Task: estimate the HISS result for a Ge dangling bond backed by two Ge atoms and one Si atom near the interface of SiO2 on Si0.25Ge0.75(001) at its own lattice constant (0.5 Å into the Si0.25Ge0.75 from interface 2, total charge +1, reaction: Ge-H + H in a bond of the channel → bare Ge + H2) (remark: one path at one site in one model; the same calculation in HSE06 missed its lab check).
Answer: activated-complex energy relative to an isolated uncharged dangling bond, H2 in vacuum and a hole at the Si0.25Ge0.75 valence-band top 1.04 eV and relative energy of the final state (zero = isolated neutral dangling bond + H2 gas + hole at E_V of Si0.25Ge0.75) 0.26 eV